clean Cu(111), reaction C12H28NSi* + H2O → SiMe2(nOct)(NMe2) + OH* at a full inhibitor layer of (dimethylamino)dimethyl(octyl)silane (bound by SiMe2(nOct)(NMe2) → SiC12H28N* + ½ H2; 1.3 per nm²), surface cell area 1.48 nm²
functional: r²SCAN+rVV10
remark: this method missed its lab check on layers' densities and losses; crowded by its periodic images
ΔE‡ (from the adsorbed state): 1.02 eV
saddle-point energy relative to the isolated reactants: 0.63 eV

clean TiN(100), reaction [C5H7O2]* + Ru(cymene)(chd) → [C5H7O2]Ru(cymene)* + chd (Ru(cymene)(chd) = (1,3-cyclohexadiene)(p-cymene)ruthenium) at a full inhibitor layer of acetylacetone (enol) (bound by Hacac → C5H7O2* + ½ H2; 3.4 per nm²), less one molecule per cell,, surface cell area 1.78 nm², p = 10 Pa
functional: transition-state theory on r²SCAN+rVV10
remark: not checked against measurements; a higher saddle may lie on the way; a spectator ligand has slipped on or left its metal; from a constrained structure, not a true saddle; its electronic state is in doubt; with estimated vibrations
log10(net TOF / s⁻¹) at 150 °C, without competing reactions: -29.0
log10(net TOF / s⁻¹) at 250 °C, without competing reactions: -23.9
log10(net TOF / s⁻¹) at 350 °C, without competing reactions: -20.5

non-crystalline SiO2 with 4.1 surface OH groups per square nanometer, reaction O-H* + Cu(dmap)2 → O-Cu(dmap)* + Hdmap (Cu(dmap)2 = bis(1-dimethylamino-2-propoxo)copper) at a full inhibitor layer of (dimethylamino)trimethylsilane (bound by SiMe3(NMe2) + H* → SiC3H9* + C2H7N; 2.8 per nm²), surface cell area 1.45 nm², p = 10 Pa
functional: transition-state theory on r²SCAN+rVV10
remark: not checked against measurements; crowded by its periodic images; one patch of a glass that a learned potential made; the slab has a lower form; with estimated vibrations
log10(net TOF / s⁻¹) at 150 °C, without competing reactions: -21.5
log10(net TOF / s⁻¹) at 250 °C, without competing reactions: -18.4
log10(net TOF / s⁻¹) at 350 °C, without competing reactions: -16.3

(0001) surface of wurtzite CoO bearing 5.7 bridging OH groups per square nanometre, representing cobalt native oxide, bis(ethylcyclopentadienyl)ruthenium adsorbed on a full inhibitor layer of butylphosphonic acid (bound by BuPO3H2 → PC4H10O3* + H*; 2.8 per nm²), less one molecule per cell,, surface cell area 1.40 nm²
functional: r²SCAN+rVV10
nearest-neighbour distance from the molecule's H to surface Co: 2.76 angstrom
Ru height of the precursor above the pristine layer's top heavy atom: -1.7 angstrom
Bader charge of the adsorbate: 0.01 e

bare W(110), reaction Hf(NMe2)4 → C8H23HfN4* + H* (by C-H scission; Hf(NMe2)4 = tetrakis(dimethylamido)hafnium) at a full inhibitor layer of acetone (bound by acetone → C3H5O* + ½ H2; 4.7 per nm²), less one molecule per cell,, 1.48 nm² cell
functional: rev-vdW-DF2//r²SCAN+rVV10
remark: not checked against measurements
saddle-point energy relative to the isolated reactants: 0.01 eV
ΔE‡ (from the adsorbed state): 0.80 eV
shift of the transition-state energy by the inhibitor, inhibited less uninhibited surface, each at its best site: 3.05 eV
final-state energy with products adsorbed, relative to reactants at infinite separation: -0.53 eV

non-crystalline HfO2 with 6.7 surface OH groups per square nanometer, GaCl3 adsorbed on a full inhibitor layer of aniline (bound by aniline + OH* → C6H6N* + H2O; 4.2 per nm²), surface cell area 1.19 nm², p = 10 Pa
functional: transition-state theory on r²SCAN+rVV10
remark: not checked against measurements; one patch of a glass that a learned potential made; with estimated vibrations
log10 of the fractional coverage of physisorbed or chemisorbed intact molecules in equilibrium with the gas at 250 °C, not counting reactions: -3.5

non-crystalline Al2O3 with 7.2 surface OH groups per square nanometer, MoCl5 adsorbed on a full inhibitor layer of FC6H4NH2 (bound by FC6H4NH2 + OH* → C6H5NF* + H2O; 3.6 per nm²), surface cell area 1.11 nm², p = 10 Pa
functional: transition-state theory on optB88-vdW//r²SCAN+rVV10
remark: not checked against measurements; one patch of a glass that a learned potential made; the adsorbed precursor is ionized, so this holds only at about one per cell; the slab has a lower form; with estimated vibrations
log10 of the fractional coverage of physisorbed or chemisorbed intact molecules in equilibrium with the gas at 400 °C, not counting reactions: -5.8

clean Ru(0001), tricarbonyl(trimethylenemethane)ruthenium adsorbed on a full inhibitor layer of acetone (bound by acetone → C3H5O* + ½ H2; 4.4 per nm²), surface cell area 1.57 nm²
functional: transition-state theory on r²SCAN+rVV10
remark: not checked against measurements; it binds more strongly between the inhibitors; rates may be too high at low temperature; with estimated vibrations
activation energy for molecular desorption from the Arrhenius equation at 250 °C: 0.61 eV
log10(ν_des / s⁻¹) for desorption of the intact molecule at 250 °C: 17.6
log10[k_des,mol (s⁻¹)] at 150 °C: 10.3
log10[k_des,mol (s⁻¹)] at 250 °C: 11.7
log10[k_des,mol (s⁻¹)] at 350 °C: 12.6

clean Mo(110), reaction MoF6 → MoF4* + F* + F* at a full inhibitor layer of butanal (bound by butanal → C4H7O* + ½ H2; 5.9 per nm²), surface cell area 1.54 nm², p = 10 Pa
functional: transition-state theory on rev-vdW-DF2//r²SCAN+rVV10
remark: not checked against measurements; each molecule is taken to wait as the bound ion; from a constrained structure, not a true saddle; the inhibitors move aside, over an unknown barrier; the top may be a constrained point on the way into the layer; with estimated vibrations
log10 of the rate constant of the reverse reaction in s⁻¹ at 400 °C: -6.9
log10 γ (γ = reaction probability per collision) at 400 °C: -9.5

amorphous MoO3 slab with a surface OH density of 4.1 per nm², modeling the native oxide on molybdenum, dicarbonyl(methylcyclopentadienyl)(nitrosyl)molybdenum adsorbed, surface cell area 1.46 nm²
functional: transition-state theory on rev-vdW-DF2//r²SCAN+rVV10
remark: not checked against measurements; one patch of a glass that a learned potential made
activation energy for molecular desorption from the Arrhenius equation at 250 °C: 0.83 eV
log10[k_des,mol (s⁻¹)] at 150 °C: 8.5
log10[k_des,mol (s⁻¹)] at 250 °C: 10.4
log10[k_des,mol (s⁻¹)] at 350 °C: 11.7
log10[k_des,mol (s⁻¹)] at 450 °C: 12.6

amorphous Ta2O5 at 4.7 OH·nm⁻² bearing the O-Ru(EtCp)* species left when Ru(EtCp)(NC4H4) reacts with O-H* and loses its pyrrolyl ligand as pyrrole, reaction Ru(EtCp)* + H2 → RuH(EtCp)* + H* (with that H on an atom that held the fragment), surface cell area 1.27 nm², p = 10 Pa
functional: transition-state theory on rev-vdW-DF2//r²SCAN+rVV10
remark: not checked against measurements; one patch of a glass that a learned potential made; the slab has a lower form; with estimated vibrations
log10[k(250 °C)/s⁻¹] for the adsorbed precursor state reacting: 0.9

bare Co(0001), bis(acetylacetonato)dicarbonylruthenium adsorbed, 1.47 nm² cell
functional: r²SCAN+rVV10
remark: crowded by its periodic images; the adsorbed molecule has a nearly broken bond
adsorption energy of the intact molecule, negative when bound: -2.32 eV

a-Si3N4 slab terminated by NH2 (4.3 nm⁻²) and NH (4.3 nm⁻²), reaction N-H* + Si(NCO)4 → N-Si(NCO)3* + HNCO, surface cell area 1.16 nm²
functional: HSE06-D3(BJ)//r²SCAN+rVV10
remark: r2SCAN+rVV10 missed its lab check on barriers; its edge-sharing tetrahedra may be unusually reactive; one patch of a glass that a learned potential made; the slab has a lower form
ΔE‡ (from the adsorbed state): 0.42 eV
saddle-point energy relative to the isolated reactants: -0.66 eV

bare C54-TiSi2(001), reaction C6H9* + H2 → hexyne + H* at a full inhibitor layer of 3-hexyne (bound by hexyne → C6H9* + H*; 2.6 per nm²), 1.57 nm² cell
functional: optB88-vdW//r²SCAN+rVV10
remark: r2SCAN+rVV10 missed its lab check on layers' densities and losses; other bonds change too; the slab has a lower form
final-state energy with products adsorbed, relative to reactants at infinite separation: -0.28 eV
E(separated products) − E(separated reactants): 1.80 eV
byproduct desorption energy, E_des: 2.08 eV

2×1-reconstructed Ge(100) with both atoms of each dimer terminated by one H apiece, reaction PH2(tBu) → PH(tBu)* + H* (PH2(tBu) = (tert-butyl)phosphine), surface cell area 1.28 nm², p = 10 Pa
functional: transition-state theory on ωB97M-V//r²SCAN+rVV10
remark: r2SCAN+rVV10 missed its lab check on sticking probabilities
Arrhenius activation energy for reaction from the adsorbed state (250 °C): 1.37 eV
log10[k(250 °C)/s⁻¹] for the adsorbed precursor state reacting: -1.3
log10 of the rate constant of the reverse reaction in s⁻¹ at 250 °C: -0.5
base-10 logarithm of the per-site forward rate in s⁻¹ at 250 °C, assuming no reverse reaction: -9.9

H-terminated Si0.5Ge0.5(100)-(2×1) (one H per dimer atom), reaction Si-H* + MoOCl4 → Si-Cl* + MoHOCl3, surface cell area 1.22 nm², p = 10 Pa
functional: transition-state theory on HSE06-D3(BJ)//r²SCAN+rVV10
remark: r2SCAN+rVV10 missed its lab check on sticking probabilities; a higher saddle may lie on the way; a lower path may exist; an electron probably moves on adsorption; its electronic state is in doubt; one random arrangement of the alloy
log10(net TOF / s⁻¹) at 150 °C, without competing reactions: 3.5
log10(net TOF / s⁻¹) at 250 °C, without competing reactions: 2.7
log10(net TOF / s⁻¹) at 350 °C, without competing reactions: 2.2
log10(net TOF / s⁻¹) at 450 °C, without competing reactions: 1.8